Calculated properties

When the Cu3TaTe4(110)/cubic C(110) interface is calculated with r²SCAN+rVV10, the shortest film–substrate distance is 1.99 angstrom.
When C7 Pa3 Y2 (space group I4/mmm) is calculated with r2SCAN meta-GGA, the E_f is -0.46 eV per atom.
We ran r²SCAN+rVV10 on the Al(111)/Sr2NI(10-14) interface and found that its shortest film–substrate distance is 1.87 angstrom and its interface dipole is 2.01 eV.
When Pb(111) deposited on ZrO2(−111) (baddeleyite type) is calculated with r²SCAN+rVV10, the vertical distance across the interface is 2.48 angstrom.
When P63/mmc Zr(0001) on Fm-3m HfO2(111) is calculated with r²SCAN+rVV10 with HSE06 band edges (remark: this method failed a lab check: a barrier's change between two metals on one substrate), the barrier height ΦBn is 1.44 eV and the barrier height ΦBp is 3.99 eV.
We ran r²SCAN+rVV10 with HSE06 band edges on a NaF(100)/Y6WO12(01-12) heterostructure and found that its valence band offset of the film with respect to the substrate is -2.69 eV and its conduction band offset of the film with respect to the substrate is 1.73 eV.
We ran r²SCAN+rVV10 on the Ta2B(001)/BeTe(110) interface, lattice match 2 (remark: this method failed a lab check: work of separation) and found that its interface separation energy is 2.06 J m-2.
When the NiSb2(110)/BAs(110) interface is calculated with r²SCAN+rVV10, the shortest film–substrate distance is 2.12 angstrom and the interface dipole is -0.378 eV.
When Hf(0001) deposited on wurtzite-structured BeO(10−10) is calculated with r²SCAN+rVV10 (remark: this method failed a lab check: a work of adhesion's change between two substrates), the work of interfacial separation per unit area is 1.21 J m-2, the work of adhesion (capped at twice the metal surface energy) is 1.21 J m-2 and the equilibrium contact angle is 116 °.
When the LiB3O5(100)/cubic CuI(110) interface is calculated with r²SCAN+rVV10, the interface separation energy is 0.255 J m-2, the shortest film–substrate distance is 2.03 angstrom and the interface dipole is -1.05 eV.
We ran r²SCAN+rVV10 on F-43m ZnTe(110) on R-3m RbTmO2(10-14) and found that its interface separation energy is 0.457 J m-2, its shortest film–substrate distance is 1.90 angstrom and its interface dipole is 1.87 eV.
When the K(110)/NbIr3(110) interface is calculated with r²SCAN+rVV10, the interface separation energy is 1.31 J m-2, the shortest film–substrate distance is 3.19 angstrom and the Φ(film) − Φ(substrate) is -2.24 eV.
When monolayer WSeS stacked on monolayer MoS2 is calculated with r²SCAN+rVV10 with HSE06 band edges (remark: this method failed a lab check: barrier for holes), the valence band offset of the bottom layer with respect to the top layer is -0.328 eV.
When a RbCl(110)/IrP3(110) heterostructure is calculated with r²SCAN+rVV10 with HSE06 band edges, the valence band offset of the film with respect to the substrate is -4.75 eV and the conduction band offset of the film with respect to the substrate is 0.846 eV.
We ran r²SCAN+rVV10 on the Pt(111)/CdO(100) interface (remark: this method failed a lab check: work of separation) and found that its interface separation energy is 1.67 J m-2.
We ran r²SCAN+rVV10 on the MoP2(111)/CaS(100) interface, lattice match 2 (remark: this method failed a lab check: work of separation) and found that its interface separation energy is 0.676 J m-2.
When Zr(0001) on Zr-ended SrZrO3(010) (orthorhombic perovskite structure) is calculated with r²SCAN+rVV10 with HSE06 band edges, the barrier height ΦBn is 1.03 eV.
When the Mo2C(010)/cubic BN(110) interface is calculated with r²SCAN+rVV10, the shortest film–substrate distance is 1.74 angstrom and the interface dipole is -1.04 eV.
We ran r2SCAN meta-GGA on Bi1 La1 O12 Ta2 Y2 (space group P2/c) and found that its theoretical density is 7.57 g/cm3, its decomposition energy ΔEd (compound minus competing phases) is 19 meV per atom and its cohesive energy per atom is 6.66 eV per atom.
We ran r2SCAN meta-GGA on Mg2Ir2B (space group Immm) and found that its E_f is -0.57 eV per atom.
When the Ag(111)/WB2(10-12) interface is calculated with r²SCAN+rVV10, the interface separation energy is 2.33 J m-2, the shortest film–substrate distance is 2.24 angstrom and the Φ(film) − Φ(substrate) is -0.307 eV.
When amorphous Al1O1.29N0.14 on GaN is calculated with r2SCAN meta-GGA (remark: a learned potential made the glass), the insulator density is 2.98 g/cm3 and the relative permittivity of the insulating film at optical frequencies is 2.84.
When the IrO2(110)/ML phosphorene contact is calculated with r²SCAN+rVV10 with HSE06 band edges (remark: the sheet didn't stay whole; this method failed a lab check: a barrier's change between two contacts, against spectra), the barrier height ΦBn is 0.306 eV and the barrier height ΦBp is 1.21 eV.
When CdTe/Cd0.5625Mg0.4375Te (substrate: CdTe(110)) is calculated with HSE06 with spin–orbit coupling, the conduction band offset of the second layer with respect to the first layer is 0.379 eV, the valence band offset of the first layer with respect to the second layer is 0.282 eV, the calculated band gap Eg of the first layer is 1.27 eV and the calculated band gap Eg of the second layer is 1.93 eV.